Calculated properties

PBEsol predicts that the Σ5 (310)[001] symmetric tilt CSL boundary in L1₂ Al3Sc with Sc substituted by Ni (1 solute atom per 1.06 nm²) (remark: not checked against measurements) has a Rice-Wang change in work of separation per solute atom, solute at its most stable site on either fracture surface (negative if embrittling) of -0.29 eV.

RPBE//r2SCAN+rVV10 gives the reaction Ti(OiPr)4 → Ti(OiPr)3* + OiPr* (dissociative adsorption) on bare α-Al2O3(0001) (1.37 nm² surface cell) (remark: not checked against measurements) an adsorption energy prior to reaction (negative values indicate binding) of -1.93 eV, an E(product) − E(separated reactants) of -2.33 eV and a reaction energy from the separated reactants to the product, at the best site found of -2.45 eV.

r2SCAN+rVV10 gives the reaction Cu* + Cl* + CO(g) → Cu vacancy + CuCl(CO)(g) at a top Cu atom (originally bonded to 3 Cl) on (110) CuCl surface (surface unit cell of 1.60 nm²) (remark: not checked against measurements; the whole slab distorted, so it may not be the real surface) an overall reaction energy, normalized per atom removed of 0.69 eV.

LAK on r2SCAN geometries gives a Zn atom (bonded to 4 O; 3.24 Å from the defect) at an O vacancy with one H 3.4 Å away (charge -1; as H on metal; the missing O was bonded to 3 In and 1 Ga; the metals nearest to the vacant site are Ga at 1.5 Å, Zn at 1.9 Å, Ga at 2.2 Å, Zn at 3.2 Å and Ga at 3.3 Å) in amorphous InGaZnO4 (remark: such values missed their lab check; a learned potential made the glass; metals trap two of the electrons, and in HSE06 such forms are almost never as stable as charge +1) a nuclear quadrupole coupling constant C_Q of ⁶⁷Zn of 31.2 MHz.

r2SCAN on HSE06 geometries predicts that As on Ge's site next to As on Ge's site in rutile GeO2 (P42/mnm) (charge +1, spin 1/2, about C2v symmetry, nucleus: Ge with 6 O at 1.86 to 1.91 Å, 3.44 Å from the atom with the most spin, mean of 2 alike) (remark: this charge is never the stable one; the isotropic part lacks core polarization) has an isotropic hyperfine coupling A_iso of the ⁷³Ge nucleus of -21.8 MHz and a b(⁷³Ge) (hyperfine tensor with A∥ = a + 2b) of -0.27 MHz.

rev-vdW-DF2 predicts that the Sn_Zr defect 1.1 Å beneath the Si-terminated (021) surface of ZrSi2 (setting with b > a > c, off-site relaxation of Sn) has a Sn z-coordinate relative to the top atoms of the clean slab (positive towards vacuum) of 0.89 angstrom, a shift of Sn from its lattice site of 1.98 angstrom, a closest tin–silicon contact distance of 2.78 angstrom, an AIM atomic charge q_Sn of 0.39 e and a maximum host-atom displacement of 0.31 angstrom.

LAK on r2SCAN geometries gives a Ga atom (bonded to 4 O; 3.97 Å from the defect) at an O vacancy (charge 0; the missing O was bonded to 4 Zn; nearest metals Zn at 1.5 Å, Zn at 1.8 Å, Zn at 1.9 Å, Zn at 2.5 Å and Zn at 3.3 Å) in amorphous Ga-Zn oxide (Ga:Zn = 1:5) (remark: such values missed their lab check; a learned potential made the glass) a C_Q(⁷¹Ga) of -9.7 MHz.

r2SCAN+rVV10 predicts that the reaction Zn* + 2 F* + NMe3(g) → Zn vacancy + ZnF2(NMe3)(g) at a top Zn atom (originally bonded to 5 F) on (110) ZnF2 surface (surface unit cell of 1.65 nm²) (remark: not checked against measurements) has an overall reaction energy, normalized per atom removed of 2.88 eV.